Calculated properties

r²SCAN+rVV10 with HSE06 band edges gives a B_W center in tungstenite (WS2) (P63/mmc, No. 194) (remark: this method missed its lab check on levels) a zero-phonon line energy E_ZPL for capture of an electron by the defect with charge 0 of 1.13 eV, a reorganisation energy λ for electron capture by a centre of charge 0 of 0.04 eV and an emission bandwidth at 300 K for electron capture by a center of charge 0 of 0.11 eV.
DD-RSH-CAM gives a Be_Al center in Al7 In1 N8 (Cm, No. 8) (an ordered alloy, on the 4b site with 4 N neighbours at a mean 1.89 Å) (remark: a lower state may be missing; this method missed its lab check on levels) a zero-phonon line energy E_ZPL for capture of an electron by the defect with charge 0 of 3.53 eV, a reorganisation energy λ for electron capture by a centre of charge 0 of 1.20 eV, an average phonon energy for electron capture in charge state 0 of 64 meV, a lower-bound Huang-Rhys factor for capture of an electron by the defect with charge 0 of 18.8, a classical NMP barrier (e⁻ capture, initial charge state 0) of 1.14 eV and a vertical emission energy for radiative electron capture by the 0 state of 2.34 eV.
DD-RSH-CAM gives a Ga_Ge center in alpha-GeSe (Pnma, No. 62) (remark: a charge may not be stable; this method missed its lab check on levels) a zero-phonon line energy E_ZPL for capture of an electron by the defect with charge 0 of 0.84 eV, a reorganisation energy λ for electron capture by a centre of charge 0 of 0.31 eV, an average phonon energy for electron capture in charge state 0 of 20 meV, a lower-bound Huang-Rhys factor for capture of an electron by the defect with charge 0 of 15.5, a classical NMP barrier (e⁻ capture, initial charge state 0) of 0.23 eV and a vertical emission energy for radiative electron capture by the 0 state of 0.53 eV.
DD-RSH-CAM predicts that a Ni_i center in monoclinic ZrO2 (P21/c, No. 14) (remark: a lower state may be missing; this method missed its lab check on levels) has an E_ZPL (hole capture, initial charge +1) of 4.03 eV, an E_rel (h⁺ capture at q = +1) of 1.08 eV, an average phonon energy for hole capture in charge state +1 of 65 meV, a lower-bound Huang-Rhys factor for capture of a hole by the defect with charge +1 of 16.6, a ΔE_b (classical, nonradiative hole capture, q = +1) of 2.01 eV and a luminescence band maximum for radiative capture of a hole by the defect with charge +1 of 2.95 eV.
DD-RSH-CAM predicts that a Na_i center in Al3 N4 Y1 (Cm, No. 8) (an ordered alloy) (remark: a lower state may be missing; this method missed its lab check on levels) has an E_ZPL (hole capture, initial charge 0) of 4.08 eV, an E_rel (h⁺ capture at q = 0) of 1.95 eV, a luminescence band maximum for radiative capture of a hole by the defect with charge 0 of 2.14 eV and an emission FWHM at 300 K for hole capture in charge state 0 of 0.81 eV.
HSE gives a Cu_Ti center in tetragonal perovskite PbTiO3 (remark: this method missed its lab check on levels) an E_ZPL (hole capture, initial charge -3) of 2.31 eV, an E_rel (h⁺ capture at q = -3) of 1.23 eV, an average phonon energy for hole capture in charge state -3 of 51 meV, a lower-bound Huang-Rhys factor for capture of a hole by the defect with charge -3 of 24.1, a ΔE_b (classical, nonradiative hole capture, q = -3) of 0.24 eV and a luminescence band maximum for radiative capture of a hole by the defect with charge -3 of 1.08 eV.
r²SCAN with HSE06 band edges predicts that an As_Zr center in Hf1 O4 Zr1 (P21, No. 4) (an ordered alloy) (remark: this method missed its lab check on levels) has a zero-phonon line energy E_ZPL for capture of an electron by the defect with charge +1 of 2.89 eV, a reorganisation energy λ for electron capture by a centre of charge +1 of 1.98 eV, an average phonon energy for electron capture in charge state +1 of 51 meV, a lower-bound Huang-Rhys factor for capture of an electron by the defect with charge +1 of 38.9, a classical NMP barrier (e⁻ capture, initial charge state +1) of 0.10 eV and an emission bandwidth at 300 K for electron capture by a center of charge +1 of 0.86 eV.
DD-RSH-CAM gives a Fe_Si center in low quartz (SiO2) (remark: this method missed its lab check on levels) a zero-phonon line energy E_ZPL for capture of an electron by the defect with charge 0 of 7.31 eV, a reorganisation energy λ for electron capture by a centre of charge 0 of 1.68 eV, an average phonon energy for electron capture in charge state 0 of 88 meV, a lower-bound Huang-Rhys factor for capture of an electron by the defect with charge 0 of 19.0, a classical NMP barrier (e⁻ capture, initial charge state 0) of 4.73 eV and a vertical emission energy for radiative electron capture by the 0 state of 5.63 eV.
DD-RSH-CAM gives a Mg_i center in B1 N1 (F-43m, No. 216) (remark: a lower state may be missing; this method missed its lab check on levels) an E_ZPL (hole capture, initial charge +1) of 4.09 eV, an E_rel (h⁺ capture at q = +1) of 1.32 eV, an average phonon energy for hole capture in charge state +1 of 89 meV, a lower-bound Huang-Rhys factor for capture of a hole by the defect with charge +1 of 14.8, a ΔE_b (classical, nonradiative hole capture, q = +1) of 1.46 eV and a luminescence band maximum for radiative capture of a hole by the defect with charge +1 of 2.78 eV.
DD-RSH-CAM gives a Gd_Sn center in cassiterite (SnO2) (remark: a lower state may be missing; this method missed its lab check on levels) a zero-phonon line energy E_ZPL for capture of an electron by the defect with charge 0 of 2.36 eV, a reorganisation energy λ for electron capture by a centre of charge 0 of 1.36 eV, an average phonon energy for electron capture in charge state 0 of 46 meV, a lower-bound Huang-Rhys factor for capture of an electron by the defect with charge 0 of 29.3, a classical NMP barrier (e⁻ capture, initial charge state 0) of 0.19 eV and a vertical emission energy for radiative electron capture by the 0 state of 1.00 eV.
HSE gives a Co_Zn center in wurtzite ZnO (P63mc, No. 186) (remark: this method missed its lab check on levels) a zero-phonon line energy E_ZPL for capture of an electron by the defect with charge +1 of 1.45 eV, a reorganisation energy λ for electron capture by a centre of charge +1 of 0.93 eV, an average phonon energy for electron capture in charge state +1 of 73 meV, a lower-bound Huang-Rhys factor for capture of an electron by the defect with charge +1 of 12.7 and a classical NMP barrier (e⁻ capture, initial charge state +1) of 0.07 eV.
DD-RSH-CAM predicts that Ti on Mo's site in 2H-MoTe2 (P63/mmc) (remark: this method missed its lab check on levels) has an E_ZPL (hole capture, initial charge -2) of 0.69 eV, an E_rel (h⁺ capture at q = -2) of 0.07 eV, a luminescence band maximum for radiative capture of a hole by the defect with charge -2 of 0.62 eV and an emission FWHM at 300 K for hole capture in charge state -2 of 0.14 eV.